Simulation summary

Q: What does MS1 give for Al$_{2}$Ga$_{4}$N$_{3}$AsP$_{2}$ [R3, no. 146] (remark: doubtful: it includes the strain energy of another functional's geometry)?
A: The energy of mixing ΔE$_{mix}$ (reference states: Ga$_{4}$Al$_{2}$N$_{3}$P$_{3}$ and Ga$_{4}$Al$_{2}$N$_{3}$As$_{3}$, both in space group R3) is 2.368 meV atom⁻¹.